DFT results

With optB88-vdW//r2SCAN+rVV10, we obtain for the reaction CH3S* + H2 → MeSH + H* at a full inhibitor layer of methanethiol (bound by MeSH → CH3S* + ½ H2; 8.1 per nm²) on bare (110) face of tungsten (1.48 nm² cell) (remark: r2SCAN+rVV10 missed its lab check on layers' densities and losses) a ΔE_rxn (separated reactants → adsorbed products) of 0.75 eV, a net reaction energy with reactants and products at infinite separation of 0.74 eV and a byproduct desorption energy, E_des of -0.01 eV.
With transition-state theory on optB88-vdW//r2SCAN+rVV10, we obtain for the reaction C2H5O* → C2H4O + H* at a full inhibitor layer of ethanol (bound by EtOH → C2H5O* + ½ H2; 6.7 per nm²) on bare TiN(100) surface (1.78 nm² cell) (remark: r2SCAN+rVV10 missed its lab check on layers' densities and losses; a structure isn't fully relaxed; an approximate top, which may be no true saddle; other bonds change too; the reference surface relaxed to a lower form; the saddle may be that of another motion; with estimated vibrations) a log₁₀ of the net reaction rate per surface site (s⁻¹) at 150 °C, side reactions ignored of -18.8, a log₁₀ of the net reaction rate per surface site (s⁻¹) at 250 °C, side reactions ignored of -12.7, a log₁₀ of the net reaction rate per surface site (s⁻¹) at 350 °C, side reactions ignored of -8.5 and a log₁₀ of the net reaction rate per surface site (s⁻¹) at 450 °C, side reactions ignored of -5.4.
With ωB97M-V//r2SCAN+rVV10, we obtain for the reaction O-H* + ZrCl4 → O-ZrCl3* + HCl at a full inhibitor layer of aniline (bound by aniline + OH* → C6H6N* + H2O; 4.2 per nm²), less one molecule per cell, on a-HfO2 with a surface OH coverage of 6.7 per nm² (1.19 nm² cell) (remark: not checked against measurements; one patch of a glass that a learned potential made) an apparent barrier (transition state vs. separated reactants) of -0.79 eV, a reaction barrier from the adsorbed state of 1.30 eV, a ΔE‡ shift of the TS level by the inhibitor (inhibited − uninhibited, best site on each) of 0.87 eV, a ΔE_rxn (separated reactants → adsorbed products) of -1.00 eV and a net reaction energy with reactants and products at infinite separation of -1.26 eV.
Calculations on the reaction O-H* + Ru(EtCp)2 → O-Ru(EtCp)* + EtCpH (Ru(EtCp)2 = bis(ethylcyclopentadienyl)ruthenium) at a full inhibitor layer of octylphosphonic acid (bound by OctPO3H2 + OH* → PC8H18O3* + H2O; 4.1 per nm²), less one molecule per cell, on a-SiO2 with a surface OH coverage of 4.1 per nm² (1.45 nm² cell) with r2SCAN+rVV10 (remark: not checked against measurements; from a constrained structure, not a true saddle; one patch of a glass that a learned potential made; the reference layer relaxed to a lower form; the slab has a lower form) yield an apparent barrier (transition state vs. separated reactants) of 2.66 eV and a reaction barrier from the adsorbed state of 3.39 eV.